According to r2SCAN with a full core hole, an O atom (neighbours In at 2.08 Å (which has 6 O), In at 2.15 Å (5 O), In at 2.16 Å (5 O), In at 2.26 Å (6 O)) in In2O3 in the amorphous state (defect-free, melt-quenched sample 1, broadened by 1 eV, energy scale aligned to the experimental peak of ZnO) (remark: such values missed their lab check; a learned potential made the glass) has an oxygen K-edge XAS onset (0.25 Mb cross-section threshold) of 531.80 eV, a centroid energy of the O K-edge absorption spectrum between 528 and 548 eV of 538.38 eV, an O K-edge XAS peak position (1st of 2 peaks) of 533.6 eV and an O K-edge absorption peak energy (2nd of 2 peaks) of 538.2 eV.
At the r2SCAN with half a core hole level, an O atom (of a hydroxyl; neighbours Ga at 1.86 Å (which has 4 O), Ga at 1.92 Å (6 O); H at 0.996 Å; 1.0 Å from the defect) at interstitial H (charge +1; as a hydroxyl; nearest metals Ga at 2.3 Å, Ga at 2.4 Å, Ga at 2.6 Å, Zn at 2.7 Å and In at 2.7 Å) in amorphous InGaZnO_x (In/Ga/Zn molar ratio 2/2/1) (broadening of 1 eV, energy axis shifted so the ZnO peak matches experiment) (remark: such values missed their lab check; a learned potential made the glass) shows an oxygen K-edge XAS onset (0.25 Mb cross-section threshold) of 535.08 eV, a centroid energy of the O K-edge absorption spectrum between 528 and 548 eV of 540.73 eV, an O K-edge XAS peak position (1st of 2 peaks) of 537.0 eV and an O K-edge absorption peak energy (2nd of 2 peaks) of 541.2 eV.
According to r2SCAN with a full core hole, an O atom (neighbours Zn at 1.98 Å (which has 4 O), Zn at 1.98 Å (4 O), Zn at 2.04 Å (5 O), In at 2.27 Å (6 O)) in amorphous InGaZnO_x (In/Ga/Zn molar ratio 1/1/4) (defect-free, melt-quenched sample 4, broadened by 1 eV, energy scale aligned to the experimental peak of ZnO) (remark: such values missed their lab check; a learned potential made the glass) has an oxygen K-edge XAS onset (0.25 Mb cross-section threshold) of 531.74 eV, a centroid energy of the O K-edge absorption spectrum between 528 and 548 eV of 538.45 eV, an O K-edge XAS peak position (1st of 4 peaks) of 534.2 eV, an O K-edge absorption peak energy (2nd of 4 peaks) of 538.1 eV, a position of the 3rd of 4 oxygen K-edge X-ray absorption peaks of 541.2 eV and a position of the 4th of 4 absorption peaks at the O K edge of 543.8 eV.
At the r2SCAN with half a core hole level, an O atom (neighbours Ga at 1.87 Å (which has 4 O), Zn at 1.96 Å (4 O), In at 2.04 Å (5 O)) in low-density amorphous InGaZnO4 (5.24 g/cm³) (defect-free, melt-quenched sample 3, broadened by 1 eV, energy scale aligned to the experimental peak of ZnO) (remark: such values missed their lab check; a learned potential made the glass) shows an oxygen K-edge XAS onset (0.25 Mb cross-section threshold) of 531.99 eV, a centroid energy of the O K-edge absorption spectrum between 528 and 548 eV of 538.67 eV and a position of the only O K-edge absorption peak of 536.2 eV.
At the LAK with a full core hole on r2SCAN geometries level, an O atom (neighbours In at 2.07 Å (which has 5 O), In at 2.07 Å (5 O), In at 2.08 Å (6 O)) in amorphous InGaZnO_x (In/Ga/Zn molar ratio 3/1/1) (defect-free, melt-quenched sample 2, broadened by 1 eV, energy scale aligned to the experimental peak of ZnO) (remark: such values missed their lab check; a learned potential made the glass) shows an oxygen K-edge XAS onset (0.25 Mb cross-section threshold) of 531.21 eV, a centroid energy of the O K-edge absorption spectrum between 528 and 548 eV of 538.33 eV, an O K-edge XAS peak position (1st of 2 peaks) of 532.6 eV and an O K-edge absorption peak energy (2nd of 2 peaks) of 539.6 eV.
At the r2SCAN with half a core hole level, an O atom (neighbours Ga at 1.85 Å (which has 4 O), Ga at 1.85 Å (4 O), Zn at 1.89 Å (3 O); 2.84 Å from the defect) at an O vacancy (charge 0; the missing O was bonded to 2 Ga and 1 Zn; nearest metals Ga at 1.5 Å, Ga at 1.8 Å, Zn at 2.7 Å, Ga at 3.4 Å and Zn at 3.5 Å) in amorphous InGaZnO_x (In/Ga/Zn molar ratio 1/3/2) (broadening of 1 eV, energy axis shifted so the ZnO peak matches experiment) (remark: such values missed their lab check; a learned potential made the glass) shows an oxygen K-edge XAS onset (0.25 Mb cross-section threshold) of 533.04 eV, a centroid energy of the O K-edge absorption spectrum between 528 and 548 eV of 539.19 eV, an O K-edge XAS peak position (1st of 3 peaks) of 535.8 eV, an O K-edge absorption peak energy (2nd of 3 peaks) of 537.6 eV and a position of the 3rd of 3 oxygen K-edge X-ray absorption peaks of 540.6 eV.
According to r2SCAN with half a core hole, an O atom (neighbours In at 2.09 Å (which has 5 O), In at 2.15 Å (5 O), In at 2.31 Å (5 O), In at 2.51 Å (5 O); 2.47 Å from the defect) at an O vacancy (charge +2; the missing O was bonded to 4 In; nearest metals In at 2.2 Å, In at 2.5 Å, In at 2.6 Å, In at 2.6 Å and In at 3.7 Å) in amorphous InGaZnO_x (In/Ga/Zn molar ratio 10/1/1) (broadening of 1 eV, energy axis shifted so the ZnO peak matches experiment) (remark: such values missed their lab check; a learned potential made the glass) has an oxygen K-edge XAS onset (0.25 Mb cross-section threshold) of 531.02 eV, a centroid energy of the O K-edge absorption spectrum between 528 and 548 eV of 538.03 eV, an O K-edge XAS peak position (1st of 3 peaks) of 533.2 eV, an O K-edge absorption peak energy (2nd of 3 peaks) of 537.4 eV and a position of the 3rd of 3 oxygen K-edge X-ray absorption peaks of 545.3 eV.
According to r2SCAN with a full core hole, an O atom (neighbours Ga at 1.87 Å (which has 4 O), Zn at 2.01 Å (4 O), Ga at 2.15 Å (5 O), In at 2.22 Å (5 O)) in amorphous InGaZnO_x (In/Ga/Zn molar ratio 1/1/2) (defect-free, melt-quenched sample 3, broadened by 1 eV, energy scale aligned to the experimental peak of ZnO) (remark: such values missed their lab check; a learned potential made the glass) has an oxygen K-edge XAS onset (0.25 Mb cross-section threshold) of 532.39 eV, a centroid energy of the O K-edge absorption spectrum between 528 and 548 eV of 538.64 eV, an O K-edge XAS peak position (1st of 3 peaks) of 534.3 eV, an O K-edge absorption peak energy (2nd of 3 peaks) of 536.2 eV and a position of the 3rd of 3 oxygen K-edge X-ray absorption peaks of 538.1 eV.
At the LAK with a full core hole on r2SCAN geometries level, an O atom (neighbours Ga at 1.85 Å (which has 4 O), Zn at 1.97 Å (4 O), In at 2.24 Å (6 O), Zn at 2.47 Å (4 O)) in amorphous InGaZnO_x (In/Ga/Zn molar ratio 5/1/3) (defect-free, melt-quenched sample 2, broadened by 1 eV, energy scale aligned to the experimental peak of ZnO) (remark: such values missed their lab check; a learned potential made the glass) shows an oxygen K-edge XAS onset (0.25 Mb cross-section threshold) of 531.94 eV, a centroid energy of the O K-edge absorption spectrum between 528 and 548 eV of 538.10 eV, an O K-edge XAS peak position (1st of 2 peaks) of 534.1 eV and an O K-edge absorption peak energy (2nd of 2 peaks) of 537.1 eV.
According to r2SCAN with a full core hole, an O atom (neighbours Zn at 1.95 Å (which has 4 O), In at 2.09 Å (6 O), In at 2.20 Å (6 O)) in amorphous InGaZnO_x (In/Ga/Zn molar ratio 2/1/2) (defect-free, melt-quenched sample 3, broadened by 1 eV, energy scale aligned to the experimental peak of ZnO) (remark: such values missed their lab check; a learned potential made the glass) has an oxygen K-edge XAS onset (0.25 Mb cross-section threshold) of 531.21 eV, a centroid energy of the O K-edge absorption spectrum between 528 and 548 eV of 538.29 eV, an O K-edge XAS peak position (1st of 4 peaks) of 533.1 eV, an O K-edge absorption peak energy (2nd of 4 peaks) of 535.9 eV, a position of the 3rd of 4 oxygen K-edge X-ray absorption peaks of 538.3 eV and a position of the 4th of 4 absorption peaks at the O K edge of 540.6 eV.
At the r2SCAN with a full core hole level, an O atom (neighbours Ga at 1.89 Å (which has 5 O), In at 2.16 Å (5 O), In at 2.22 Å (6 O), In at 2.25 Å (5 O); 3.89 Å from the defect) at an O vacancy (charge +2; the missing O was bonded to 1 In and 2 Ga; nearest metals Ga at 2.1 Å, In at 2.3 Å, Ga at 2.8 Å, In at 3.4 Å and Ga at 3.4 Å) in a-In-Ga-O (cation ratio In:Ga = 3:1) (broadening of 1 eV, energy axis shifted so the ZnO peak matches experiment) (remark: such values missed their lab check; a learned potential made the glass; includes a lasting rearrangement of the glass) shows an oxygen K-edge XAS onset (0.25 Mb cross-section threshold) of 531.86 eV, a centroid energy of the O K-edge absorption spectrum between 528 and 548 eV of 538.54 eV, an O K-edge XAS peak position (1st of 4 peaks) of 534.9 eV, an O K-edge absorption peak energy (2nd of 4 peaks) of 537.1 eV, a position of the 3rd of 4 oxygen K-edge X-ray absorption peaks of 538.9 eV and a position of the 4th of 4 absorption peaks at the O K edge of 541.1 eV.
At the r2SCAN with a full core hole level, an O atom (neighbours In at 2.06 Å (which has 5 O), In at 2.12 Å (5 O), In at 2.14 Å (5 O); 2.24 Å from the defect) at an O vacancy (charge +2; the missing O was bonded to 4 In; nearest metals In at 2.3 Å, In at 2.3 Å, In at 2.5 Å, In at 2.6 Å and Ga at 3.7 Å) in amorphous InGaZnO_x (In/Ga/Zn molar ratio 4/1/1) (broadening of 1 eV, energy axis shifted so the ZnO peak matches experiment) (remark: such values missed their lab check; a learned potential made the glass) shows an oxygen K-edge XAS onset (0.25 Mb cross-section threshold) of 531.10 eV, a centroid energy of the O K-edge absorption spectrum between 528 and 548 eV of 538.39 eV, an O K-edge XAS peak position (1st of 3 peaks) of 532.5 eV, an O K-edge absorption peak energy (2nd of 3 peaks) of 536.4 eV and a position of the 3rd of 3 oxygen K-edge X-ray absorption peaks of 541.4 eV.